With r2SCAN+rVV10, we obtain for 6R-tantalum diselenide (starting from R3m structure 2) (remark: doubtful: it includes the strain energy of another functional's geometry) an E_f of -0.91 eV per atom. With DFT-LDA, we obtain for Pb₂Si₃C₄Ge (space group R3m) (remark: doubtful: it includes the strain energy of another functional's geometry) an E_f of 0.48 eV per atom. Calculations on Ga3As2Sb (space group Cm) with DFT (PBEsol) yield an E_f of -0.23 eV per atom. Calculations on thallium arsenic selenide (space group R3m) with DFT (PBE) yield an E_f of -0.31 eV per atom. Calculations on Zr₆C₅ (space group C2/m) with DFT (r2SCAN) (remark: doubtful) yield an E_f of -1.04 eV per atom. With PBE+U, we obtain for LiAgMnF6 (space group P-3) an E_f of -2.37 eV per atom. With DFT (PBEsol), we obtain for SrTi2HfO6 (space group R32) an E_f of -3.05 eV per atom. Calculations on GaAuBa₂Cl₈ (space group P4mm) with PBE+D3(BJ) yield an E_f of -1.62 eV per atom. With DFT-LDA, we obtain for SnPb3Te4 (space group Pm-3m) an E_f of -0.33 eV per atom. Calculations on Au₇Pd (space group Fm3̄m) with DFT (PBE) yield an E_f of -0.04 eV per atom. With SevenNet-l3i5 (machine-learned potential), we obtain for Ti3Nb3Al2C4 (space group P3m1) an E_f of -0.72 eV per atom. With PET-MAD-S 1.6 (machine-learned potential), we obtain for indium fluoride (space group R3̄c) (R32 phase prior to relaxation) an E_f of -2.82 eV per atom. When it is measured, the formation enthalpy is -1189 kJ/mol. Calculations on Sn₃GeO₈ (space group Pmm2) with revTPSS (remark: doubtful: it includes the strain energy of another functional's geometry) yield an E_f of -1.74 eV per atom. Calculations on AlSb (space group P4/mmm) with DFT (PBEsol) yield an E_f of 0.26 eV per atom. As measured, AlSb (zincblende, F-43m) has a formation enthalpy of -50.2 kJ/mol, or -0.26 eV/atom (300 K). Calculations on RhLaSi₃ (space group I4mm) with rev-vdW-DF2 yield an E_f of -0.78 eV per atom. Calculations on LaScO3 (space group P3m1) with DFT-LDA yield an E_f of -3.63 eV per atom. Calculations on Al₇GaN₈ (space group Cm) with DFT (r2SCAN) (remark: doubtful: it includes the strain energy of another functional's geometry) yield an E_f of -1.56 eV per atom. Calculations on Sn₃S₂Se₄ (space group C2/m) with DFT (PBE) (remark: doubtful: it includes the strain energy of another functional's geometry) yield an E_f of -0.28 eV per atom. With DFT (r2SCAN), we obtain for A-type scandia an E_f of -3.75 eV per atom. As measured, Sc2O3 (Ia-3) has a formation enthalpy of -3.9523 eV/atom (298 K). Calculations on SnPbRb₂I₆ (space group P4/mmm) with PET-MAD-S 1.6 (machine-learned potential) yield an E_f of -1.19 eV per atom. Calculations on AgYSTe (space group R3m) with DFT (PBEsol) yield an E_f of -1.06 eV per atom. Calculations on AgInSn (space group F-43m) with DFT (PBEsol) yield an E_f of 0.17 eV per atom. Calculations on strontium sulfite (space group P2₁/m) with TPSS (remark: doubtful: it includes the strain energy of another functional's geometry) yield an E_f of -2.17 eV per atom. Experiment gives SrSO3 (phase not stated) a formation enthalpy of -1177 kJ/mol, or -2.44 eV/atom (298 K). Calculations on BePbSSe (space group R3m) with DFT (r2SCAN) (remark: doubtful: it includes the strain energy of another functional's geometry) yield an E_f of -0.62 eV per atom. With PET-OMAD-S (machine-learned potential), we obtain for α-PtTi an E_f of -0.95 eV per atom. Calculations on GeSiO₄ (space group F4̄3m) with MACE-MPA-0+D3(BJ) (machine-learned potential) yield an E_f of -2.31 eV per atom. Calculations on Ga₂Sc₃Y₂N₇ (space group Imm2) with PET-MAD-S 1.6+D3(BJ) (machine-learned potential) yield an E_f of -1.57 eV per atom. With SCAN, we obtain for Cd₅S₄Se (space group I4̄m2) (remark: doubtful: it includes the strain energy of another functional's geometry) an E_f of -0.75 eV per atom. With WC, we obtain for aluminum tantalate (space group Cmmm) (remark: doubtful: it includes the strain energy of another functional's geometry) an E_f of -2.93 eV per atom. With RPBE, we obtain for Al₂PtIr (space group P4/mmm) (remark: doubtful: it includes the strain energy of another functional's geometry) an E_f of -0.85 eV per atom. With PBE+U, we obtain for Sr3CrO5 (space group I4/mcm) an E_f of -2.81 eV per atom. With DFT (PBE), we obtain for BiPdYb (space group F4̄3m) an E_f of -0.79 eV per atom.